Relaxed structures from a DFT study of SiCl3 adsorbed on Si-terminated Mo3Si(110) precovered with 8.9 C per nm²

They can include metastable forms and reference structures, such as a clean host or a free molecule. Learned potentials proposed many of the starting structures, and made any amorphous part.

A slab (C12Cl3Mo48Si25), relaxed in rev-vdW-DF2 with the first 32 atoms held:
88
Lattice="11.9807 0 0 -3.9936 11.2955 0 0 0 25" pbc="T T F"
Si 5.99 0 6
Si 9.984 1.412 6
Si 1.997 2.824 6
Si 5.99 4.236 6
Si -1.997 5.648 6
Si 1.997 7.06 6
Si 5.99 8.472 6
Si -1.997 9.884 6
Mo 0.499 0.706 6.865
Mo 3.494 0.706 6.865
Mo -0.499 3.53 6.865
Mo 8.486 3.53 6.865
Mo 4.493 6.354 6.865
Mo 7.488 6.354 6.865
Mo 0.499 9.178 6.865
Mo 3.494 9.178 6.865
Mo 7.987 0.706 7.729
Mo 5.99 2.118 7.729
Mo 3.994 3.53 7.729
Mo 1.997 4.942 7.729
Mo 0 6.354 7.729
Mo -1.997 7.766 7.729
Mo 7.987 9.178 7.729
Mo 5.99 10.589 7.729
Mo 1.498 2.118 8.594
Mo 10.483 2.118 8.594
Mo 6.489 4.942 8.594
Mo 9.485 4.942 8.594
Mo 2.496 7.766 8.594
Mo 5.491 7.766 8.594
Mo -1.498 10.589 8.594
Mo 1.498 10.589 8.594
Si 11.953 -0.001 9.4
Si 0.003 4.27 9.405
Si 3.996 5.642 9.415
Si 4.002 9.919 9.41
Si 4.008 1.428 9.484
Si 7.933 2.793 9.456
Si 7.999 7.097 9.46
Si -0.07 8.392 9.458
Mo 9.4 0.664 10.374
Mo 6.521 0.771 10.438
Mo 2.539 3.573 10.371
Mo 1.424 6.271 10.371
Mo -2.573 9.218 10.372
Mo 6.476 9.256 10.386
Mo 5.456 3.542 10.485
Mo -1.535 6.454 10.55
Mo 10.039 3.467 10.993
Mo 8.032 4.888 11.024
Mo 2.046 9.073 10.968
Mo 0.04 10.483 11.025
Mo 0.038 2.065 11.066
Mo 4.045 7.725 11.077
Mo 1.98 0.625 11.182
Mo 6.074 6.4 11.226
Mo 4.534 1.806 12.11
Mo 0.348 4.661 12.063
Mo 4.164 10.462 12.115
C 10.17 1.567 12.191
Mo 3.409 5.16 12.155
C 2.204 7.175 12.186
Mo 7.296 10.83 12.179
Mo 8.067 2.211 12.395
C 5.369 4.58 12.399
Mo 0.074 7.82 12.433
Mo 8.522 7.884 12.435
C -2.76 10.056 12.424
C 6.467 1.007 12.655
C -1.714 6.909 12.735
Si 2.034 2.855 12.858
Si 5.811 8.586 12.895
Si 10.006 5.088 13.049
Si 1.74 10.62 12.981
C 8.335 4.247 13.089
C 2.802 1.24 13.238
C 0.135 9.783 13.232
C 6.743 7.049 13.283
Si 6.749 5.204 13.467
Si -1.413 10.729 13.527
C 1.933 4.58 13.556
C 5.757 10.312 13.571
Si 9.5 0.8 13.912
Si 1.507 6.34 13.867
Si 8.629 8.213 14.948
Cl -2.181 10.15 15.612
Cl -2.285 6.787 16.05
Cl 7.016 8.595 16.212

A slab (C12Cl3Mo48Si25), relaxed in rev-vdW-DF2 with the first 32 atoms held:
88
Lattice="11.9807 0 0 -3.9936 11.2955 0 0 0 25" pbc="T T F"
Si 5.99 0 6
Si 9.984 1.412 6
Si 1.997 2.824 6
Si 5.99 4.236 6
Si -1.997 5.648 6
Si 1.997 7.06 6
Si 5.99 8.472 6
Si -1.997 9.884 6
Mo 0.499 0.706 6.865
Mo 3.494 0.706 6.865
Mo -0.499 3.53 6.865
Mo 8.486 3.53 6.865
Mo 4.493 6.354 6.865
Mo 7.488 6.354 6.865
Mo 0.499 9.178 6.865
Mo 3.494 9.178 6.865
Mo 7.987 0.706 7.729
Mo 5.99 2.118 7.729
Mo 3.994 3.53 7.729
Mo 1.997 4.942 7.729
Mo 0 6.354 7.729
Mo -1.997 7.766 7.729
Mo 7.987 9.178 7.729
Mo 5.99 10.589 7.729
Mo 1.498 2.118 8.594
Mo 10.483 2.118 8.594
Mo 6.489 4.942 8.594
Mo 9.485 4.942 8.594
Mo 2.496 7.766 8.594
Mo 5.491 7.766 8.594
Mo -1.498 10.589 8.594
Mo 1.498 10.589 8.594
Si 0.01 -0.001 9.421
Si -0.03 4.248 9.433
Si 3.977 5.648 9.403
Si -0.052 8.445 9.445
Si 3.998 9.909 9.411
Si 4.003 1.453 9.483
Si 7.949 2.738 9.451
Si 8.002 7.091 9.463
Mo 5.436 3.555 10.34
Mo 9.453 0.601 10.394
Mo 2.451 3.647 10.358
Mo 1.407 6.312 10.356
Mo -1.459 6.397 10.408
Mo 6.554 9.204 10.363
Mo 6.52 0.745 10.533
Mo -2.526 9.161 10.501
Mo 8.023 4.885 10.943
Mo 2.031 9.106 11.016
Mo 0.031 10.536 11.012
Mo 0.025 2.107 11.093
Mo 9.972 3.455 11.103
Mo 4.018 7.709 11.068
Mo 2.04 0.762 11.2
Mo 5.962 6.254 11.211
Mo 0.169 4.846 12.129
Mo 8.571 7.381 12.098
Mo 4.376 10.255 12.081
C 10.232 1.462 12.211
Mo 4.488 2.169 12.167
Mo 3.304 5.176 12.174
C 2.175 7.196 12.183
Mo 7.436 10.769 12.165
Mo 8.054 2.038 12.396
Mo 0.062 7.818 12.363
C -2.533 10.247 12.361
C 5.213 4.393 12.454
C -1.477 6.452 12.59
C 6.175 1.293 12.775
Si 6.079 8.458 12.847
Si 1.871 2.958 12.889
C 8.332 4.061 12.946
C 0.407 9.862 13.042
Si 2.068 10.762 13.049
C 2.821 1.428 13.232
C 6.859 6.841 13.214
Si 9.921 4.89 13.441
Si 6.727 4.998 13.378
Si -1.158 10.877 13.446
C 1.791 4.668 13.586
C 5.965 10.178 13.556
Si 9.5 0.637 13.881
Si 1.528 6.454 13.925
Si 10.26 4.599 15.75
Cl -0.511 2.966 16.133
Cl -0.864 6.25 16.637
Cl 8.442 4.255 16.67

A slab (C12Cl3Mo48Si25), relaxed in rev-vdW-DF2 with the first 32 atoms held:
88
Lattice="11.9807 0 0 -3.9936 11.2955 0 0 0 25" pbc="T T F"
Si 5.99 0 6
Si 9.984 1.412 6
Si 1.997 2.824 6
Si 5.99 4.236 6
Si -1.997 5.648 6
Si 1.997 7.06 6
Si 5.99 8.472 6
Si -1.997 9.884 6
Mo 0.499 0.706 6.865
Mo 3.494 0.706 6.865
Mo -0.499 3.53 6.865
Mo 8.486 3.53 6.865
Mo 4.493 6.354 6.865
Mo 7.488 6.354 6.865
Mo 0.499 9.178 6.865
Mo 3.494 9.178 6.865
Mo 7.987 0.706 7.729
Mo 5.99 2.118 7.729
Mo 3.994 3.53 7.729
Mo 1.997 4.942 7.729
Mo 0 6.354 7.729
Mo -1.997 7.766 7.729
Mo 7.987 9.178 7.729
Mo 5.99 10.589 7.729
Mo 1.498 2.118 8.594
Mo 10.483 2.118 8.594
Mo 6.489 4.942 8.594
Mo 9.485 4.942 8.594
Mo 2.496 7.766 8.594
Mo 5.491 7.766 8.594
Mo -1.498 10.589 8.594
Mo 1.498 10.589 8.594
Si 11.962 0.001 9.406
Si 7.936 2.796 9.445
Si 0.003 4.261 9.41
Si 3.993 5.643 9.406
Si 3.991 9.921 9.412
Si 3.999 1.41 9.497
Si 8.007 7.103 9.477
Si -0.058 8.394 9.456
Mo 9.387 0.677 10.371
Mo 6.524 0.773 10.437
Mo 2.55 3.564 10.363
Mo 1.446 6.258 10.377
Mo -2.559 9.219 10.355
Mo 6.449 9.284 10.366
Mo 5.453 3.517 10.464
Mo -1.483 6.419 10.534
Mo 10.025 3.47 11.009
Mo 8.016 4.883 11.015
Mo 2.042 9.067 10.984
Mo 0.042 10.472 11.047
Mo 0.026 2.064 11.068
Mo 4.051 7.733 11.077
Mo 1.972 0.607 11.212
Mo 6.058 6.394 11.179
Mo 4.564 1.793 12.118
Mo 0.367 4.647 12.071
Mo 3.45 5.139 12.146
Mo 4.16 10.469 12.122
C 10.165 1.556 12.203
C 2.227 7.162 12.186
Mo 8.487 7.818 12.201
Mo 7.278 10.828 12.18
C 5.452 4.548 12.335
Mo 8.085 2.209 12.426
Mo 0.063 7.778 12.422
C -2.822 10.055 12.479
C 6.513 0.957 12.625
Si 2.05 2.858 12.848
C -1.772 6.946 12.76
Si 5.877 8.581 12.886
Si 10.018 5.12 13.045
Si 1.749 10.593 13.003
C 8.358 4.249 13.07
C 2.808 1.246 13.221
C 6.83 7.038 13.219
C 0.148 9.734 13.235
C 1.965 4.576 13.55
Si 6.761 5.188 13.549
Si -1.393 10.728 13.475
C 5.763 10.288 13.593
Si 9.502 0.774 13.937
Si 1.524 6.33 13.859
Cl 5.229 2.75 15.729
Si 6.035 4.66 15.727
Cl 4.542 5.976 16.292
Cl 7.544 4.735 17.127

A slab (C12Cl3Mo48Si25), relaxed in rev-vdW-DF2 with the first 32 atoms held:
88
Lattice="11.9807 0 0 -3.9936 11.2955 0 0 0 25" pbc="T T F"
Si 5.99 0 6
Si 9.984 1.412 6
Si 1.997 2.824 6
Si 5.99 4.236 6
Si -1.997 5.648 6
Si 1.997 7.06 6
Si 5.99 8.472 6
Si -1.997 9.884 6
Mo 0.499 0.706 6.865
Mo 3.494 0.706 6.865
Mo -0.499 3.53 6.865
Mo 8.486 3.53 6.865
Mo 4.493 6.354 6.865
Mo 7.488 6.354 6.865
Mo 0.499 9.178 6.865
Mo 3.494 9.178 6.865
Mo 7.987 0.706 7.729
Mo 5.99 2.118 7.729
Mo 3.994 3.53 7.729
Mo 1.997 4.942 7.729
Mo 0 6.354 7.729
Mo -1.997 7.766 7.729
Mo 7.987 9.178 7.729
Mo 5.99 10.589 7.729
Mo 1.498 2.118 8.594
Mo 10.483 2.118 8.594
Mo 6.489 4.942 8.594
Mo 9.485 4.942 8.594
Mo 2.496 7.766 8.594
Mo 5.491 7.766 8.594
Mo -1.498 10.589 8.594
Mo 1.498 10.589 8.594
Si 0.011 4.271 9.412
Si 4.001 5.644 9.42
Si 3.989 9.92 9.412
Si 7.967 11.293 9.406
Si 4.009 1.427 9.492
Si 7.937 2.798 9.452
Si 7.99 7.108 9.482
Si -0.06 8.391 9.455
Mo 9.394 0.677 10.367
Mo 6.529 0.77 10.432
Mo 2.539 3.565 10.36
Mo 1.45 6.265 10.388
Mo -2.548 9.214 10.36
Mo 6.438 9.292 10.364
Mo 5.467 3.53 10.485
Mo -1.491 6.409 10.525
Mo 10.039 3.468 11.002
Mo 8.037 4.886 11.02
Mo 2.036 9.084 10.98
Mo 0.038 10.485 11.026
Mo 0.034 2.064 11.068
Mo 4.047 7.741 11.079
Mo 1.969 0.604 11.212
Mo 6.05 6.389 11.212
Mo 4.559 1.782 12.104
Mo 0.351 4.645 12.093
Mo 3.429 5.129 12.143
Mo 4.154 10.481 12.12
C 10.165 1.561 12.196
C 2.218 7.191 12.199
Mo 8.496 7.841 12.207
Mo 7.276 10.833 12.181
Mo 8.076 2.207 12.401
C 5.402 4.593 12.398
Mo 0.023 7.772 12.354
C -2.825 10.059 12.48
C 6.504 0.96 12.645
Si 2.045 2.846 12.842
C -1.806 6.939 12.793
Si 5.863 8.599 12.887
Si 10.008 5.111 13.048
Si 1.727 10.601 12.993
C 8.351 4.232 13.076
C 2.823 1.24 13.23
C 6.82 7.072 13.235
C 0.148 9.696 13.229
C 1.958 4.57 13.536
Si 6.788 5.229 13.461
Si -1.381 10.719 13.462
C 5.756 10.303 13.592
Si 1.562 6.361 13.815
Si 9.5 0.789 13.93
Si 2.509 7.064 15.847
Cl 2.706 9.125 15.94
Cl 4.413 6.28 16.061
Cl 1.368 6.451 17.445

A slab (C12Cl3Mo48Si25), relaxed in rev-vdW-DF2 with the first 32 atoms held:
88
Lattice="11.9807 0 0 -3.9936 11.2955 0 0 0 25" pbc="T T F"
Si 5.99 0 6
Si 9.984 1.412 6
Si 1.997 2.824 6
Si 5.99 4.236 6
Si -1.997 5.648 6
Si 1.997 7.06 6
Si 5.99 8.472 6
Si -1.997 9.884 6
Mo 0.499 0.706 6.865
Mo 3.494 0.706 6.865
Mo -0.499 3.53 6.865
Mo 8.486 3.53 6.865
Mo 4.493 6.354 6.865
Mo 7.488 6.354 6.865
Mo 0.499 9.178 6.865
Mo 3.494 9.178 6.865
Mo 7.987 0.706 7.729
Mo 5.99 2.118 7.729
Mo 3.994 3.53 7.729
Mo 1.997 4.942 7.729
Mo 0 6.354 7.729
Mo -1.997 7.766 7.729
Mo 7.987 9.178 7.729
Mo 5.99 10.589 7.729
Mo 1.498 2.118 8.594
Mo 10.483 2.118 8.594
Mo 6.489 4.942 8.594
Mo 9.485 4.942 8.594
Mo 2.496 7.766 8.594
Mo 5.491 7.766 8.594
Mo -1.498 10.589 8.594
Mo 1.498 10.589 8.594
Si -0.017 4.245 9.418
Si 3.993 5.646 9.428
Si 7.965 7.115 9.446
Si -0.027 8.447 9.402
Si 7.957 11.288 9.4
Si 4.019 1.469 9.452
Si 7.964 2.766 9.486
Si 3.962 9.873 9.456
Mo 9.427 0.623 10.393
Mo 5.485 3.549 10.375
Mo 2.512 3.575 10.352
Mo 1.412 6.268 10.353
Mo -1.524 6.445 10.365
Mo -2.538 9.195 10.383
Mo 6.52 9.204 10.379
Mo 6.524 0.747 10.535
Mo 0.016 10.602 10.928
Mo 8.052 4.974 10.958
Mo 0.017 2.066 11.088
Mo 10.037 3.546 11.14
Mo 3.966 7.672 11.135
Mo 1.918 9.029 11.137
Mo 1.983 0.655 11.159
Mo 6.023 6.323 11.252
Mo 4.494 2.002 12.129
Mo 0.338 4.752 12.074
Mo 3.435 5.042 12.126
Mo -0.198 7.737 12.117
Mo 4.315 10.298 12.081
C 10.222 1.495 12.2
Mo 8.509 7.741 12.25
Mo 7.403 10.768 12.179
C 2.134 7.046 12.305
Mo 8.131 2.142 12.425
C -2.633 9.992 12.412
C 5.304 4.303 12.492
C 6.295 1.276 12.729
Si 1.943 2.758 12.884
C 8.539 4.196 12.949
Si 9.852 5.683 12.934
Si 5.921 8.44 12.872
C 0.367 9.767 12.861
Si 1.975 10.744 13.028
C 2.873 1.161 13.138
Si 6.821 4.965 13.333
C -0.399 6.134 13.509
C 6.755 6.864 13.456
C 5.856 10.182 13.535
Si -1.222 10.616 13.506
C 1.986 4.45 13.579
Si 9.515 0.659 13.884
Si 1.412 6.156 13.95
Si 8.18 7.491 14.652
Cl -1.448 10.231 15.535
Cl 8.836 5.959 15.934
Cl 7.347 8.779 16.059

A slab (C12Mo48Si24), relaxed in rev-vdW-DF2 with the first 32 atoms held:
84
Lattice="11.9807 0 0 -3.9936 11.2955 0 0 0 25" pbc="T T F"
Si 5.99 0 6
Si 9.984 1.412 6
Si 1.997 2.824 6
Si 5.99 4.236 6
Si -1.997 5.648 6
Si 1.997 7.06 6
Si 5.99 8.472 6
Si -1.997 9.884 6
Mo 0.499 0.706 6.865
Mo 3.494 0.706 6.865
Mo -0.499 3.53 6.865
Mo 8.486 3.53 6.865
Mo 4.493 6.354 6.865
Mo 7.488 6.354 6.865
Mo 0.499 9.178 6.865
Mo 3.494 9.178 6.865
Mo 7.987 0.706 7.729
Mo 5.99 2.118 7.729
Mo 3.994 3.53 7.729
Mo 1.997 4.942 7.729
Mo 0 6.354 7.729
Mo -1.997 7.766 7.729
Mo 7.987 9.178 7.729
Mo 5.99 10.589 7.729
Mo 1.498 2.118 8.594
Mo 10.483 2.118 8.594
Mo 6.489 4.942 8.594
Mo 9.485 4.942 8.594
Mo 2.496 7.766 8.594
Mo 5.491 7.766 8.594
Mo -1.498 10.589 8.594
Mo 1.498 10.589 8.594
Si -0.006 4.273 9.411
Si 3.973 5.646 9.403
Si 3.998 9.911 9.405
Si -3.987 11.291 9.415
Si 4.001 1.455 9.48
Si 7.929 2.747 9.451
Si 7.999 7.068 9.493
Si -0.055 8.442 9.452
Mo 9.433 0.614 10.374
Mo 2.447 3.641 10.364
Mo 5.433 3.562 10.354
Mo 1.402 6.322 10.368
Mo -1.465 6.417 10.436
Mo 6.539 9.215 10.362
Mo 6.508 0.768 10.539
Mo -2.529 9.182 10.486
Mo 10.023 3.421 10.982
Mo 8.025 4.826 11.04
Mo 2.046 9.112 11.001
Mo 0.046 10.533 11.013
Mo 0.05 2.087 11.08
Mo 4.022 7.706 11.068
Mo 2.057 0.743 11.21
Mo 5.961 6.247 11.207
Mo 0.165 4.822 12.118
Mo 8.534 7.434 12.097
Mo 4.359 10.294 12.064
C 10.2 1.52 12.188
Mo 4.504 2.186 12.195
Mo 3.281 5.184 12.179
C 2.178 7.208 12.198
Mo 7.417 10.8 12.155
Mo 8.037 2.131 12.418
Mo 0.088 7.853 12.405
C -2.581 10.243 12.386
C 5.161 4.408 12.479
C -1.503 6.629 12.639
C 6.204 1.292 12.775
Si 6.038 8.503 12.841
Si 1.872 2.952 12.884
Si 9.738 4.952 13.001
Si 2.041 10.759 13.044
C 0.377 9.884 13.07
C 2.825 1.426 13.237
C 8.135 4.09 13.224
C 6.801 6.895 13.228
Si 6.593 5.082 13.47
Si -1.192 10.877 13.455
C 1.768 4.653 13.599
C 5.943 10.223 13.552
Si 9.492 0.684 13.86
Si 1.507 6.433 13.925
